Relaxed structures from a DFT study of a Si vacancy near the interface of Si3N4 on Si(001)

They can include metastable forms and reference structures, such as a clean host or a free molecule. Learned potentials proposed many of the starting structures, and made any amorphous part.

A periodic cell (H18N72Si162, charge -1, net moment 1 μB), relaxed in r2SCAN:
252
Lattice="11.5491 0 0 0 11.5491 0 0.5542 0.4135 28.1478" pbc="T T T"
N 6.839 3.534 0.017
Si 6.561 8.954 0.02
N 11.383 5.053 0.1
N 6.545 10.64 0.108
H 0.065 6.023 0.281
N 4.02 3.975 0.434
N 4.146 0.242 0.549
Si 9.713 0.452 0.785
Si 9.746 8.465 0.91
Si 9.909 4.555 0.985
Si 2.468 3.483 1.131
Si 5.618 3.803 1.202
Si 2.539 11.529 1.216
Si 2.831 7.704 1.341
Si 5.632 11.412 1.395
Si 5.232 7.82 1.544
Si 9.973 2.345 2.222
Si 2.132 5.648 2.373
Si 9.78 6.377 2.387
Si 5.894 5.788 2.525
Si 9.661 10.167 2.469
Si 5.988 1.906 2.567
Si 2.181 9.626 2.571
Si 2.276 1.805 2.69
Si 5.729 9.665 2.922
Si 8.042 2.11 3.727
Si 0.188 6.004 3.734
Si 0.213 2.099 3.798
Si 7.892 5.998 3.795
Si 0.12 9.826 3.782
Si 3.983 5.724 3.915
Si 7.849 9.786 3.948
Si 4.153 1.884 4.059
Si 3.861 9.679 4.229
Si 0.205 4.038 5.147
Si 7.961 4.008 5.142
Si 0.192 0.164 5.213
Si 7.921 0.203 5.234
Si 0.191 7.866 5.181
Si 4.076 3.869 5.327
Si 7.874 7.827 5.272
Si 3.978 7.644 5.354
Si 4.028 11.614 5.501
Si 2.096 3.944 6.602
Si 6.057 3.941 6.592
Si 9.856 3.953 6.565
Si 9.833 7.774 6.598
Si 9.837 11.645 6.626
Si 2.045 0.12 6.715
Si 6.039 0.1 6.698
Si 5.964 7.748 6.654
Si 2.051 7.761 6.659
Si 6.011 2.046 8.012
Si 9.846 2.035 7.988
Si 2.086 2.057 8.033
Si 2.099 5.833 8.011
Si 6.03 5.818 8.018
Si 9.857 5.84 7.981
Si 2.108 9.684 8.015
Si 6.008 9.677 8.014
Si 9.842 9.685 7.996
Si 4.065 5.809 9.338
Si 0.198 2.017 9.415
Si 4.059 2.026 9.355
Si 7.922 2.013 9.38
Si 0.204 5.803 9.396
Si 7.96 5.806 9.394
Si 0.212 9.64 9.4
Si 7.921 9.645 9.391
Si 4.061 9.666 9.356
Si 4.099 7.709 10.719
Si 0.245 11.591 10.718
Si 4.068 11.609 10.678
Si 7.9 11.61 10.709
Si 0.221 3.919 10.816
Si 4.046 3.922 10.765
Si 7.941 3.896 10.812
Si 0.24 7.699 10.786
Si 7.948 7.714 10.777
Si 9.851 11.601 12.023
Si 5.964 3.915 12.139
Si 2.21 7.631 12.121
Si 6.001 7.663 12.131
Si 2.187 11.557 12.084
Si 5.961 11.568 12.072
Si 2.154 3.872 12.2
Si 9.877 3.876 12.202
Si 9.867 7.732 12.161
Si 5.911 1.95 13.422
Si 2.255 9.582 13.389
Si 6.033 9.61 13.427
Si 9.91 9.738 13.417
Si 2.184 1.891 13.511
Si 9.95 1.87 13.488
Si 2.209 5.763 13.642
Si 5.921 5.78 13.624
Si 9.809 5.815 13.558
Si 7.91 1.915 14.61
Si 0.342 9.733 14.702
Si 7.989 9.67 14.743
Si 4.138 9.542 14.839
Si 4.056 1.892 14.93
Si 11.747 5.843 14.891
Si 0.326 1.762 14.953
Si 7.87 5.782 14.96
Si 4.074 5.712 15.211
Si 11.636 3.803 16.049
Si 7.894 11.64 16.025
Si 7.836 3.683 16.109
Si 0.334 7.872 16.063
Si 7.967 7.811 16.192
Si 3.987 11.45 16.17
Si 4.17 7.776 16.5
Si 1.867 10.072 16.541
Si 3.952 3.612 16.615
Si 0.36 0.698 17.219
H 9.866 9.774 17.192
Si 9.747 3.174 17.344
Si 9.923 8.275 17.35
Si 6.019 11.578 17.445
Si 9.581 0.709 17.544
Si 6.175 8.404 17.562
Si 6.133 3.139 17.666
Si 1.653 3.419 17.704
N 1.128 10.824 17.924
N 3.429 7.487 18.109
N 6.206 10.036 18.245
H 0.613 7.74 18.297
N 0.987 1.898 18.365
N 6.249 1.477 18.485
N 9.787 4.092 18.891
N 6.641 4.275 18.944
N 1.301 4.667 18.906
N 6.067 7.323 18.92
Si 1.928 7.748 18.906
H 6.933 10.061 18.973
N 4.077 5.166 19.402
Si 4.503 6.853 19.365
H 6.883 7.055 19.453
Si 1.157 10.383 19.617
Si 9.838 11.178 19.645
Si 8.21 4.084 19.677
Si 9.797 8.728 19.699
Si 11.322 4.39 19.75
N 2.253 9.151 19.926
N 11.067 9.909 19.867
Si 0.582 1.516 20.058
Si 2.464 5.173 20.111
Si 6.403 1.704 20.221
Si 5.366 4.325 20.178
N 8.623 10.064 20.169
N 1.868 6.762 20.323
N 10.534 0.937 20.461
H 9.873 1.704 20.564
N 7.821 2.632 20.641
N 5.093 2.744 20.697
N 0.442 3.068 20.667
N 1.557 11.735 20.686
H 3.963 10.399 20.825
N 9.138 7.764 21.008
N 8.355 5.075 21.1
N 4.245 7.312 21.112
Si 2.68 8.041 21.196
H 5.956 8.627 21.205
N 10.962 5.228 21.268
N 5.983 0.62 21.531
Si 8.225 9.211 21.632
N 2.93 4.646 21.732
N 5.71 5.148 21.673
H 6.51 5.768 21.676
Si 9.544 6.199 21.692
N 6.508 9.248 21.799
N 3.927 10.551 21.837
Si 8.257 3.627 22.011
Si 11.217 3.633 22.048
Si 2.589 11.653 22.122
Si 4.865 1.862 22.153
Si 4.231 5.859 22.157
N 3.136 1.738 22.306
Si 5.636 10.648 22.295
N 9.771 2.902 22.411
H 11.414 8.851 22.361
Si 2.463 3.284 22.737
N 2.292 8.297 22.796
H 10.954 11.674 22.77
N 11.209 8.023 22.911
N 0.8 3.166 23.199
N 8.895 9.568 23.239
N 9.265 6.436 23.436
N 7.936 3.837 23.73
Si 1.083 7.546 23.7
N 2.051 10.995 23.699
N 5.409 2.09 23.81
Si 9.773 8.115 23.8
N 10.845 11.579 23.782
N 8.202 1.001 23.855
Si 9.091 2.472 23.913
N 4.174 6.093 23.882
N 1.347 5.922 24.014
N 6.011 10.9 24
Si 2.617 9.384 24.097
H 4.345 7.98 24.183
Si 9.191 11.121 24.161
N 3.081 3.655 24.285
Si 6.564 0.946 24.44
H 0.559 5.449 24.448
Si 8.355 5.352 24.488
N 4.23 8.927 24.542
Si 2.79 5.318 24.705
Si 0.768 11.629 24.72
Si 11.98 2.837 24.812
N 7.015 6.344 24.877
Si 4.422 2.876 25.026
Si 5.447 5.728 24.981
N 10.277 2.569 25.067
N 1.38 8.546 25.101
Si 5.486 9.821 25.236
N 1.274 1.566 25.506
N 10.101 8.442 25.506
N 5.196 4.22 25.749
N 8.795 10.871 25.843
N 11.932 4.182 25.869
N 9.086 4.917 26.019
Si 11.682 9.084 26.149
N 11.906 10.767 26.09
N 6.562 1.05 26.189
Si 10.305 3.78 26.242
N 3.904 1.798 26.285
N 6.968 8.869 26.266
Si 8.816 9.253 26.323
Si 6.746 7.113 26.435
N 2.782 5.406 26.457
N 5.153 6.595 26.546
N 4.705 10.621 26.491
Si 2.286 1.766 26.918
H 3.963 10.104 26.942
Si 7.985 0.41 27.025
Si 5.009 0.681 26.97
Si 4.413 5.126 27.044
Si 1.399 4.633 27.142
H 10.29 3.285 27.619
Si 8.555 5.099 27.686
N 7.753 6.596 27.687
Si 11.999 11.091 27.776
N 9.024 1.337 27.905
N 2.038 3.23 27.915
N 11.619 9.255 27.939
N 8.851 9.008 28.031
N 2.03 11.918 27.967
H 7.745 2.984 28.116
H 8.355 7.321 28.068
H 2.992 8.275 28.059

A periodic cell (H18N72Si162, charge +1, net moment 1 μB), relaxed in r2SCAN:
252
Lattice="11.5491 0 0 0 11.5491 0 0.5542 0.4135 28.1478" pbc="T T T"
N 6.834 3.55 0.021
Si 6.545 8.971 0.018
N 11.384 5.058 0.114
N 6.533 10.66 0.113
H 0.043 6.038 0.265
N 4.012 3.968 0.432
N 4.13 0.271 0.545
Si 9.705 0.453 0.793
Si 9.734 8.481 0.901
Si 9.903 4.559 0.977
Si 2.461 3.479 1.126
Si 5.609 3.809 1.2
Si 2.526 11.544 1.206
Si 2.82 7.705 1.343
Si 5.612 11.427 1.391
Si 5.222 7.827 1.544
Si 9.959 2.348 2.245
Si 2.129 5.648 2.383
Si 9.77 6.381 2.402
Si 5.882 5.794 2.527
Si 9.652 10.158 2.496
Si 5.979 1.914 2.573
Si 2.167 9.63 2.567
Si 2.266 1.811 2.701
Si 5.712 9.673 2.922
Si 8.029 2.108 3.74
Si 0.182 5.992 3.737
Si 0.206 2.095 3.809
Si 7.881 5.992 3.8
Si 0.112 9.823 3.788
Si 3.979 5.716 3.926
Si 7.828 9.791 3.954
Si 4.146 1.884 4.065
Si 3.843 9.684 4.226
Si 0.184 0.16 5.227
Si 7.915 0.202 5.247
Si 0.198 4.034 5.168
Si 7.953 4.005 5.158
Si 0.181 7.86 5.19
Si 4.075 3.862 5.347
Si 7.864 7.826 5.275
Si 3.972 7.644 5.351
Si 4.021 11.61 5.507
Si 2.095 3.93 6.618
Si 6.059 3.922 6.615
Si 9.848 3.941 6.581
Si 9.821 7.767 6.602
Si 9.83 11.635 6.637
Si 2.041 0.112 6.722
Si 5.953 7.745 6.651
Si 2.045 7.756 6.658
Si 6.031 11.636 6.703
Si 6.018 2.016 8.035
Si 9.844 2.018 8.005
Si 2.099 5.83 8.014
Si 6.026 5.819 8.014
Si 9.844 5.835 7.99
Si 2.107 9.676 8.02
Si 6.004 9.667 8.019
Si 9.836 9.674 8.006
Si 2.089 2.04 8.05
Si 4.07 5.799 9.333
Si 0.197 1.996 9.427
Si 4.064 1.997 9.373
Si 7.931 1.968 9.411
Si 0.199 5.798 9.391
Si 7.944 5.811 9.402
Si 0.209 9.624 9.401
Si 4.059 9.647 9.36
Si 7.913 9.627 9.398
Si 4.113 7.69 10.718
Si 0.254 11.566 10.729
Si 4.079 11.575 10.699
Si 0.217 3.913 10.802
Si 4.047 3.911 10.754
Si 7.898 3.885 10.786
Si 0.244 7.688 10.788
Si 7.95 7.716 10.802
Si 7.931 11.555 10.759
Si 9.832 3.879 12.132
Si 2.222 7.599 12.109
Si 2.19 11.523 12.098
Si 5.972 11.531 12.101
Si 9.896 11.522 12.088
Si 2.159 3.863 12.176
Si 5.945 3.894 12.155
Si 5.999 7.652 12.156
Si 9.884 7.739 12.185
Si 5.869 1.92 13.438
Si 9.867 1.895 13.402
Si 2.323 9.533 13.387
Si 2.153 1.888 13.479
Si 9.761 5.788 13.511
Si 6.088 9.586 13.477
Si 2.215 5.742 13.635
Si 5.919 5.764 13.64
Si 10.046 9.676 13.566
Si 7.876 1.901 14.6
Si 11.764 1.867 14.797
Si 11.7 5.735 14.801
Si 8.054 9.633 14.802
Si 3.995 1.877 14.938
Si 0.551 9.507 14.878
Si 4.175 9.535 14.863
Si 7.873 5.77 14.977
Si 4.079 5.687 15.228
Si 11.595 3.794 16.028
Si 7.873 11.63 16.021
Si 7.822 3.666 16.094
Si 11.858 7.563 16.185
Si 3.921 11.426 16.204
Si 8.088 7.773 16.255
Si 4.377 7.768 16.482
Si 3.937 3.602 16.618
Si 1.625 10.653 16.694
Si 11.813 0.87 16.964
H 1.514 7.273 17.042
H 10.076 9.688 17.191
Si 9.716 3.174 17.352
Si 9.559 0.694 17.546
Si 10.02 8.207 17.471
Si 6.005 11.571 17.471
Si 6.328 8.391 17.622
Si 6.126 3.139 17.655
Si 1.63 3.423 17.679
N 3.685 7.741 18.124
N 1.498 9.693 18.115
N 0.937 1.879 18.293
N 6.277 10.037 18.251
N 6.252 1.479 18.473
N 1.262 4.684 18.849
Si 2.251 8.289 18.824
N 9.754 4.123 18.868
N 6.614 4.295 18.912
N 6.178 7.355 19.016
H 6.979 10.099 19.005
N 4.067 5.245 19.314
Si 4.584 6.91 19.4
H 6.992 6.965 19.468
Si 8.18 4.121 19.667
Si 11.299 4.415 19.722
Si 9.877 11.184 19.665
Si 9.853 8.744 19.773
Si 1.242 10.307 19.784
Si 0.559 1.532 20.009
Si 2.424 5.331 19.971
N 1.849 6.98 20.02
N 11.118 9.941 19.97
Si 5.311 4.34 20.127
Si 6.385 1.735 20.215
N 2.504 9.306 20.247
N 8.658 10.068 20.159
N 10.523 0.965 20.459
H 9.858 1.726 20.57
N 7.79 2.676 20.625
N 5.04 2.755 20.64
N 0.416 3.085 20.621
N 1.581 11.794 20.643
N 9.151 7.789 21.034
H 6.03 8.815 21.024
H 3.854 10.242 21.032
N 8.335 5.115 21.087
N 4.217 7.275 21.128
N 10.959 5.258 21.237
Si 2.66 7.977 21.242
N 5.991 0.671 21.529
N 2.841 4.758 21.646
N 5.671 5.117 21.641
Si 8.228 9.243 21.644
H 6.466 5.746 21.654
Si 9.54 6.216 21.696
N 6.513 9.313 21.77
Si 8.229 3.664 22
Si 11.198 3.651 22.013
N 3.953 10.64 21.975
Si 4.842 1.895 22.13
Si 2.592 11.712 22.146
Si 4.206 5.846 22.15
N 3.11 1.804 22.283
Si 5.654 10.708 22.319
N 9.746 2.936 22.384
H 11.434 8.91 22.446
Si 2.425 3.357 22.677
N 2.297 8.233 22.843
H 10.927 11.689 22.77
N 11.211 8.051 22.94
N 0.775 3.206 23.173
N 8.883 9.587 23.248
N 9.264 6.451 23.437
N 7.917 3.865 23.718
N 1.999 11.011 23.685
N 5.385 2.1 23.793
Si 1.065 7.554 23.759
Si 9.764 8.133 23.811
N 10.814 11.604 23.782
N 8.189 1.032 23.852
Si 9.076 2.5 23.892
N 4.167 6.101 23.871
N 6.047 10.917 24.018
N 1.315 5.93 24.054
Si 2.618 9.405 24.079
N 3.071 3.693 24.228
H 4.35 8.011 24.176
Si 9.165 11.148 24.165
Si 6.556 0.978 24.444
Si 8.343 5.375 24.485
H 0.545 5.454 24.516
N 4.224 8.946 24.562
Si 2.781 5.338 24.703
Si 0.732 11.649 24.719
Si 11.967 2.864 24.791
N 7.003 6.366 24.875
N 10.263 2.597 25.045
Si 4.394 2.897 24.994
Si 5.437 5.742 24.975
N 1.375 8.584 25.125
Si 5.482 9.845 25.24
N 1.256 1.589 25.489
N 10.085 8.462 25.517
N 5.18 4.227 25.732
N 8.773 10.895 25.847
N 11.918 4.188 25.878
N 9.072 4.935 26.017
N 11.866 10.799 26.097
N 6.552 1.092 26.195
Si 10.287 3.793 26.233
Si 11.666 9.112 26.154
N 3.88 1.824 26.267
N 6.954 8.886 26.277
Si 8.8 9.275 26.326
Si 6.732 7.127 26.436
N 2.776 5.399 26.456
N 4.701 10.655 26.49
N 5.144 6.595 26.55
Si 2.266 1.781 26.903
H 3.94 10.146 26.919
Si 7.968 0.431 27.025
Si 4.994 0.718 26.959
Si 4.408 5.121 27.037
Si 1.391 4.638 27.144
H 10.246 3.299 27.615
Si 8.543 5.118 27.68
N 7.742 6.614 27.692
Si 11.986 11.106 27.779
N 9.014 1.341 27.926
N 2.022 3.235 27.921
N 11.611 9.274 27.946
N 8.838 9.031 28.037
N 2.013 11.936 27.962
H 7.732 2.998 28.106
H 8.348 7.339 28.067
H 2.977 8.265 28.061

A periodic cell (H18N72Si162, charge +1, net moment 1 μB), relaxed in r2SCAN:
252
Lattice="11.5491 0 0 0 11.5491 0 0.5542 0.4135 28.1478" pbc="T T T"
N 6.84 3.535 0.014
N 11.379 5.048 0.087
Si 6.571 8.958 0.061
N 6.561 10.646 0.136
H 0.049 6.025 0.247
N 4.022 3.952 0.458
N 4.152 0.249 0.578
Si 9.703 0.449 0.833
Si 9.912 4.547 0.977
Si 9.717 8.455 0.983
Si 2.462 3.483 1.144
Si 5.625 3.797 1.206
Si 2.546 11.533 1.242
Si 2.811 7.712 1.315
Si 5.637 11.415 1.418
Si 5.208 7.82 1.54
Si 9.961 2.36 2.226
Si 2.112 5.658 2.346
Si 9.751 6.368 2.386
Si 5.875 5.793 2.512
Si 9.614 10.18 2.502
Si 5.985 1.913 2.571
Si 2.157 9.622 2.559
Si 2.26 1.814 2.697
Si 5.7 9.66 2.926
Si 8.028 2.133 3.72
Si 0.169 6.02 3.705
Si 0.195 2.121 3.788
Si 7.859 6.012 3.781
Si 0.094 9.84 3.76
Si 3.955 5.74 3.89
Si 4.137 1.906 4.046
Si 7.805 9.799 3.959
Si 3.823 9.69 4.215
Si 7.919 4.034 5.12
Si 0.173 4.069 5.117
Si 0.156 7.882 5.147
Si 0.165 0.18 5.171
Si 7.882 0.228 5.209
Si 4.039 3.89 5.302
Si 3.939 7.657 5.327
Si 7.832 7.838 5.258
Si 3.989 0.083 5.468
Si 9.815 3.996 6.519
Si 9.81 0.116 6.564
Si 2.056 3.975 6.566
Si 6.013 3.966 6.562
Si 2.009 7.787 6.621
Si 5.914 7.772 6.626
Si 9.796 7.799 6.557
Si 2.004 0.148 6.669
Si 5.994 0.129 6.653
Si 9.813 2.062 7.893
Si 9.797 5.879 7.94
Si 9.801 9.721 7.931
Si 2.032 2.083 7.976
Si 5.965 2.066 7.965
Si 5.96 5.844 7.979
Si 2.046 5.866 7.969
Si 2.057 9.719 7.963
Si 5.954 9.717 7.962
Si 7.909 2.018 9.278
Si 4 2.058 9.284
Si 11.679 2.061 9.333
Si 3.998 5.849 9.304
Si 7.883 5.849 9.336
Si 11.695 5.846 9.338
Si 4.003 9.716 9.296
Si 7.878 9.7 9.306
Si 11.706 9.688 9.336
Si 7.885 11.646 10.642
Si 11.704 11.65 10.635
Si 3.999 11.658 10.615
Si 3.975 3.937 10.696
Si 7.904 3.893 10.675
Si 11.701 3.955 10.731
Si 4.031 7.773 10.659
Si 7.857 7.79 10.68
Si 11.715 7.752 10.711
Si 5.945 3.901 11.976
Si 2.129 7.711 12.044
Si 9.767 7.755 12.039
Si 9.809 11.603 12.008
Si 2.081 11.658 11.982
Si 5.925 11.656 11.957
Si 2.065 3.907 12.119
Si 9.797 3.903 12.091
Si 5.933 7.787 12.062
Si 5.848 1.995 13.348
Si 6.015 5.787 13.347
Si 2.085 9.713 13.274
Si 9.839 1.933 13.405
Si 9.716 5.846 13.415
Si 9.808 9.688 13.376
Si 5.945 9.783 13.365
Si 2.052 1.939 13.475
Si 2.165 5.817 13.508
Si 7.822 1.952 14.56
Si 11.774 9.56 14.643
Si 3.952 9.833 14.65
Si 11.649 5.859 14.697
Si 7.886 9.716 14.712
Si 3.964 2.05 14.841
Si 4.225 5.729 14.814
Si 11.699 1.898 14.909
Si 7.823 5.811 14.862
Si 4.236 7.867 15.818
Si 7.847 3.727 16.049
Si 11.678 3.944 16.028
Si 7.935 11.693 15.994
Si 11.798 7.736 16.097
Si 7.816 7.825 16.137
Si 3.831 11.676 16.201
N 11.593 0.797 16.396
Si 4.088 3.843 16.426
Si 2.392 7.029 16.905
H 9.813 9.702 17.097
Si 1.455 0.385 17.274
Si 9.92 0.812 17.272
Si 9.791 3.278 17.267
Si 1.955 4.666 17.322
Si 9.806 8.207 17.304
Si 5.921 8.427 17.421
Si 5.991 11.65 17.431
Si 6.167 3.22 17.641
N 6.004 10.048 18.146
N 6.253 1.534 18.466
N 2.934 7.485 18.495
N 9.751 4.101 18.845
H 6.47 6.601 18.788
N 5.777 7.343 18.764
H 11.824 7.607 18.757
N 1.193 0.32 18.949
N 6.601 4.345 18.947
H 6.72 9.978 18.884
N 1.283 4.772 18.979
Si 4.282 6.888 19.433
Si 9.884 11.128 19.449
N 3.976 5.185 19.464
Si 1.549 7.712 19.459
Si 9.812 8.673 19.622
N 11.119 9.865 19.606
Si 8.188 4.114 19.675
Si 11.304 4.302 19.692
N 8.665 10.006 20.008
Si 1.107 10.452 20.082
Si 6.388 1.719 20.23
Si 5.306 4.33 20.197
Si 2.39 5.183 20.301
N 2.073 9.131 20.315
Si 0.46 1.216 20.375
N 10.355 0.767 20.536
N 11.947 2.888 20.517
N 7.798 2.661 20.616
N 5.069 2.734 20.707
H 9.708 1.508 20.788
N 1.743 6.71 20.804
N 9.261 7.759 20.989
H 3.931 10.473 20.974
N 8.385 5.084 21.093
H 6.072 8.712 21.073
N 10.982 5.104 21.227
N 4.223 7.29 21.193
N 1.276 11.585 21.397
N 5.987 0.603 21.521
Si 2.708 8.025 21.506
H 6.507 5.792 21.614
Si 8.313 9.227 21.58
N 5.736 5.137 21.667
Si 9.604 6.172 21.686
N 6.591 9.274 21.747
N 2.989 4.549 21.806
Si 11.237 3.523 21.98
Si 8.278 3.629 22
N 3.957 10.517 21.994
Si 4.886 1.837 22.183
Si 4.269 5.809 22.221
Si 5.694 10.629 22.34
N 3.177 1.673 22.392
N 9.774 2.84 22.371
Si 2.632 11.578 22.485
H 11.546 8.948 22.597
Si 2.501 3.214 22.809
H 11.092 11.517 22.858
N 11.302 8.061 23.023
N 2.395 8.289 23.089
N 0.816 3.084 23.151
N 8.958 9.572 23.202
N 9.32 6.436 23.422
N 7.978 3.841 23.709
N 5.442 2.066 23.834
Si 9.816 8.12 23.827
N 8.23 0.984 23.863
Si 9.106 2.456 23.899
N 4.214 6.029 23.924
Si 1.121 7.531 23.88
N 10.905 11.514 23.861
N 1.378 5.887 24.046
N 2.181 10.938 24.046
N 6.071 10.86 24.038
Si 9.227 11.106 24.182
H 4.443 7.954 24.273
N 3.073 3.605 24.355
Si 2.691 9.317 24.422
Si 6.599 0.924 24.474
H 0.595 5.39 24.465
Si 8.396 5.355 24.485
Si 2.817 5.28 24.746
N 4.319 8.847 24.741
Si 11.997 2.811 24.799
N 7.048 6.335 24.885
Si 0.776 11.587 24.873
N 10.295 2.567 25.041
Si 5.494 5.685 25.021
Si 4.444 2.84 25.067
N 1.4 8.471 25.332
Si 5.579 9.798 25.321
N 1.257 1.557 25.562
N 10.093 8.429 25.55
N 5.223 4.181 25.78
N 11.958 4.164 25.851
N 8.787 10.859 25.853
N 9.11 4.904 26.015
N 6.58 1.055 26.214
Si 10.329 3.767 26.232
N 11.843 10.743 26.217
N 3.907 1.773 26.315
N 6.988 8.86 26.295
Si 11.658 9.056 26.287
Si 8.818 9.25 26.361
N 2.806 5.39 26.486
Si 6.777 7.098 26.455
N 4.757 10.62 26.537
N 5.199 6.549 26.577
Si 8.001 0.407 27.047
Si 5.027 0.68 27.006
Si 2.288 1.757 26.955
H 4.075 10.069 27.042
Si 1.406 4.62 27.144
Si 4.434 5.097 27.071
H 10.319 3.264 27.605
Si 8.572 5.084 27.684
N 7.794 6.593 27.698
N 9.053 1.333 27.907
N 2.036 3.224 27.933
Si 11.997 11.076 27.888
H 2.988 8.293 28.029
N 2.03 11.913 28.004
H 7.736 2.982 28.107
H 8.399 7.315 28.078
N 8.852 9.011 28.068
N 11.619 9.225 28.06
